Simulation summary

PBEsol+DMFT predicts that the Ni2CoMn(100) surface (space group I4/mmm, tetragonal) (5.2 Å film) has a largest local d moment surviving at long times in the paramagnet of 3.810 μ_B and a max. instantaneous d moment of 3.908 μ_B.

PBEsol+DMFT predicts that Cr2Hf4CN5 (space group P-3m1, trigonal) has a largest local d moment surviving at long times in the paramagnet of 2.216 μ_B and a max. instantaneous d moment of 2.641 μ_B.

PBEsol+DMFT gives the PdPtMn2(110) surface (space group Pmmm, orthorhombic) (6.6 Å film) (remark: not the ground state) a largest local d moment surviving at long times in the paramagnet of 4.094 μ_B and a max. instantaneous d moment of 4.166 μ_B.

PBEsol+DMFT gives a Cr_{Al} center in AlCuTe2 (space group I-42d, tetragonal) (1 in 8) a largest local d moment surviving at long times in the paramagnet of 4.292 μ_B and a max. instantaneous d moment of 4.389 μ_B.

PBEsol+DMFT predicts that a (001) surface slab of WTa2 (about 10 Å thick, with V for the outermost Ta) has a largest local d moment surviving at long times in the paramagnet of 0.848 μ_B, a max. instantaneous d moment of 2.111 μ_B and a QP mass enhancement of 1.532.

PBEsol+DMFT predicts that an Au_{Ti} center in B2 RuTi (1 in 16) has a largest local d moment surviving at long times in the paramagnet of 0.067 μ_B and a max. instantaneous d moment of 1.561 μ_B.

PBEsol+DMFT gives Os substituting for Fe (site 3 of 4) in Fe13Si3 (space group Pm-3m) (1 in 26) a largest local d moment surviving at long times in the paramagnet of 2.208 μ_B and a max. instantaneous d moment of 2.526 μ_B.

PBEsol+DMFT predicts that the CoIr8(100) surface (space group I4/mmm, tetragonal) (4.0 Å film) has a largest local d moment surviving at long times in the paramagnet of 1.197 μ_B and a max. instantaneous d moment of 1.742 μ_B.

PBEsol+DMFT gives the Mn2PbCl6(11-20) surface (space group P-31m, trigonal) (9.7 Å film) a largest local d moment surviving at long times in the paramagnet of 4.872 μ_B and a max. instantaneous d moment of 4.885 μ_B.

PBEsol+DMFT predicts that an Al_{Li} center in Ni2LiP2 (space group I4/mmm, tetragonal) (1 in 5) has a largest local d moment surviving at long times in the paramagnet of 0.062 μ_B and a max. instantaneous d moment of 0.987 μ_B.

PBEsol+DMFT predicts that the AuCuO2(10-10) surface (space group P63/mmc, hexagonal) (5.2 Å film) has a largest local d moment surviving at long times in the paramagnet of 0.205 μ_B, a max. instantaneous d moment of 0.847 μ_B and a QP mass enhancement of 1.538.

PBEsol+DMFT gives a V_{P}^{0} center (4-fold site) in Ni4MnY2P3 (space group P-4m2, tetragonal) (40-atom cell) a largest local d moment surviving at long times in the paramagnet of 3.516 μ_B and a max. instantaneous d moment of 3.665 μ_B.